With ωB97M-V/SMD//B3LYP-D4, we obtain for the first intermediate in the aqueous cleavage of the Ge-Ge bond of Ge(OH)2F-GeH3 (a cluster model of germanium) by F⁻ (3 further explicit waters, etchant at 1 mol/L, associative path; at this point: adduct) a WBI of the Ge–Ge bond to the leaving group of 0.90, an IAO partial charge of the central Ge of 1.37 e and an intrinsic atomic orbital (IAO) charge of the departing germanium of 0.27 e.
Calculations on the second transition state in the aqueous oxidation of the Ge-Ge bond of GeH(OH)2-GeH3 (a cluster model of germanium) by H2SO5 (3 further explicit waters, etchant at 1 mol/L, its parts already together, multistep oxidation; at this point: H transfer) with ωB97M-V/SMD//B3LYP-D4 yield a WBI of the Ge–Ge bond to the leaving group of 0.93, an IAO partial charge of the central Ge of 1.01 e and an intrinsic atomic orbital (IAO) charge of the departing germanium of 0.30 e.
With ωB97M-V/SMD//B3LYP-D4, we obtain for the intermediate in the aqueous oxidation of the Ge-Ge bond of GeH(OH)2-GeH3 (a cluster model of germanium) by H2O2 with HCl (3 further explicit waters, etchant at 1 mol/L, its parts already together, multistep oxidation; at this point: adduct) a WBI of the Ge–Ge bond to the leaving group of 0.94, an IAO partial charge of the central Ge of 0.98 e and an intrinsic atomic orbital (IAO) charge of the departing germanium of 0.31 e.
Calculations on the second transition state in the aqueous oxidation of the Ge-Ge bond of GeH(GeH3)(OH)-GeH3 (a cluster model of germanium) by H2O2 with HF (3 further explicit waters, etchant at 1 mol/L, its parts already together, multistep oxidation; at this point: Ge-O forms, Ge-Ge breaks, O-O breaks and H transfer) with ωB97M-V/SMD//B3LYP-D4 yield a WBI of the Ge–Ge bond to the leaving group of 0.74, an IAO partial charge of the central Ge of 0.66 e and an intrinsic atomic orbital (IAO) charge of the departing germanium of 0.28 e.
With ωB97M-V/SMD//B3LYP-D4, we obtain for the first intermediate in the aqueous cleavage of the Ge-Ge bond of Ge(OGeH3)3-GeH3 (a cluster model of germanium under its native oxide) by HF2⁻ (3 further explicit waters, etchant at 1 mol/L, associative path; at this point: adduct) a WBI of the Ge–Ge bond to the leaving group of 0.90, an IAO partial charge of the central Ge of 1.33 e, an intrinsic atomic orbital (IAO) charge of the departing germanium of 0.24 e and a new-bond Ge–F Wiberg index of 0.36.
Calculations on the transition state in the aqueous oxidation of the Ge-Ge bond of Ge(OH)2-Ge on an edge of a ten-atom cage cut from germanium and capped with H, as on a (100) face (a cluster model of germanium) by H2O2 (3 further explicit waters, etchant at 1 mol/L, one-step oxidation; at this point: 2 Ge-O bonds form, Ge-Ge breaks and O-O breaks) with ωB97M-V/SMD//B3LYP-D4 yield a WBI of the Ge–Ge bond to the leaving group of 0.77, an IAO partial charge of the central Ge of 1.03 e, an intrinsic atomic orbital (IAO) charge of the departing germanium of 0.03 e and a Wiberg index for the partially formed Ge-O bond of 0.41.
Calculations on the transition state in the aqueous oxidation of the Ge-Ge bond of GeH(GeH3)(OH)-GeH3 (a cluster model of germanium) by H2O2 with F⁻ (3 further explicit waters, etchant at 1 mol/L, its parts already together, one-step oxidation; at this point: 2 Ge-O bonds form, Ge-Ge breaks, O-O breaks and 3 H transfers) with ωB97M-V/SMD//B3LYP-D4 yield a WBI of the Ge–Ge bond to the leaving group of 0.66, an IAO partial charge of the central Ge of 0.74 e, an intrinsic atomic orbital (IAO) charge of the departing germanium of 0.25 e and a Wiberg index for the partially formed Ge-O bond of 0.53.